DFT (r2SCAN) gives CeNdN2 in R-3m an optical dielectric constant (real part, 633 nm) of 3.1 and an imaginary dielectric function ε_2(633 nm) of 9.6. DFT (r2SCAN) predicts that V-phase Ti4Ni4Si7 has an optical dielectric constant (real part, 633 nm) of 2.7 and an imaginary dielectric function ε_2(633 nm) of 20. DFT (r2SCAN) predicts that Y2PdGe in Amm2, orthorhombic has an optical dielectric constant (real part, 633 nm) of 3.9 and an imaginary dielectric function ε_2(633 nm) of 17. DFT (r2SCAN) predicts that Sr2Ag4GaSn3 in P-4m2, tetragonal has an optical dielectric constant (real part, 633 nm) of -8.3 and an imaginary dielectric function ε_2(633 nm) of 7.7. DFT (r2SCAN) predicts that Y2AgZn3 in Fmmm, orthorhombic has an optical dielectric constant (real part, 633 nm) of -9.4 and an imaginary dielectric function ε_2(633 nm) of 10. DFT (r2SCAN) predicts that BaPd3Pt2 in P6/mmm, hexagonal has an optical dielectric constant (real part, 633 nm) of -8.5 and an imaginary dielectric function ε_2(633 nm) of 20. DFT (r2SCAN) gives RuIrZnGe in F-43m, cubic an optical dielectric constant (real part, 633 nm) of 6.9 and an imaginary dielectric function ε_2(633 nm) of 13. DFT (r2SCAN) predicts that La6Zn5In in Cmmm, orthorhombic has an optical dielectric constant (real part, 633 nm) of -4.1 and an imaginary dielectric function ε_2(633 nm) of 21. DFT (r2SCAN) predicts that Ni2PtAu in Pmmm, orthorhombic has an optical dielectric constant (real part, 633 nm) of -13 and an imaginary dielectric function ε_2(633 nm) of 20. DFT (r2SCAN) predicts that PtIn2 in C2/m, monoclinic has an optical dielectric constant (real part, 633 nm) of -4.8 and an imaginary dielectric function ε_2(633 nm) of 21. DFT (r2SCAN) predicts that CuAg6Au5 in Immm has an optical dielectric constant (real part, 633 nm) of -14 and an imaginary dielectric function ε_2(633 nm) of 2.3. DFT (r2SCAN) predicts that La2MgGa3Al4 in P-4m2, tetragonal has an optical dielectric constant (real part, 633 nm) of -0.82 and an imaginary dielectric function ε_2(633 nm) of 23. DFT (r2SCAN) gives MgNiRhAl in F-43m, cubic an optical dielectric constant (real part, 633 nm) of -4.7 and an imaginary dielectric function ε_2(633 nm) of 15. DFT (r2SCAN) gives Sm9Sb5O5 in P4/n an optical dielectric constant (real part, 633 nm) of 12 and an imaginary dielectric function ε_2(633 nm) of 5.5. DFT (r2SCAN) gives Ca2GaSi3 in Fmmm, orthorhombic an optical dielectric constant (real part, 633 nm) of -2.3 and an imaginary dielectric function ε_2(633 nm) of 5.5. DFT (r2SCAN) gives La2GaAl7 in P4mm an optical dielectric constant (real part, 633 nm) of -4.0 and an imaginary dielectric function ε_2(633 nm) of 25. DFT (r2SCAN) predicts that LaRh2SnP in P4/nmm, tetragonal has an optical dielectric constant (real part, 633 nm) of 1.2 and an imaginary dielectric function ε_2(633 nm) of 14. DFT (r2SCAN) predicts that Ba2RuIrGa6 in Fm-3m, cubic has an optical dielectric constant (real part, 633 nm) of 13 and an imaginary dielectric function ε_2(633 nm) of 15. DFT (r2SCAN) predicts that La2CuZn3 in Pmm2, orthorhombic has an optical dielectric constant (real part, 633 nm) of -9.8 and an imaginary dielectric function ε_2(633 nm) of 14. DFT (r2SCAN) predicts that Pt7Bi in Fm-3m, cubic has an optical dielectric constant (real part, 633 nm) of -4.8 and an imaginary dielectric function ε_2(633 nm) of 22. DFT (r2SCAN) predicts that NiPt2Zn4 in R-3m, rhombohedral has an optical dielectric constant (real part, 633 nm) of -12 and an imaginary dielectric function ε_2(633 nm) of 15. DFT (r2SCAN) predicts that Zr8Al2C3N3 in P-3m1 has an optical dielectric constant (real part, 633 nm) of -0.35 and an imaginary dielectric function ε_2(633 nm) of 25. DFT (r2SCAN) gives Sc5P4S in I4/m, tetragonal an optical dielectric constant (real part, 633 nm) of 9.4 and an imaginary dielectric function ε_2(633 nm) of 9.6. DFT (r2SCAN) predicts that TiWC in P21/c has an optical dielectric constant (real part, 633 nm) of 6.1 and an imaginary dielectric function ε_2(633 nm) of 21.